Calculated properties

crystal  symmetry  method  result
Rb4OBrCl  Cmcm  r²SCAN+rVV10  mean Bader charge (Rb) 0.81 e; mean Bader charge (O) -1.51 e; mean Bader charge (Br) -0.85 e; mean Bader charge (Cl) -0.88 e
Sc2RhAs2  P63/mmc, No. 194  r2SCAN meta-GGA  mean Bader charge (Sc) 1.62 e; mean Bader charge (Rh) -0.87 e; mean Bader charge (As) -1.19 e
HfRuPtCu  Pmmm, No. 47  r2SCAN meta-GGA  mean Bader charge (Hf) 1.75 e; mean Bader charge (Ru) -0.57 e; mean Bader charge (Pt) -1.15 e; mean Bader charge (Cu) -0.03 e
Ra2ScWO6  R-3m, No. 166  r²SCAN+U  mean Bader charge (Ra) 1.61 e; mean Bader charge (Sc) 2.09 e; mean Bader charge (W) 2.82 e; mean Bader charge (O) -1.36 e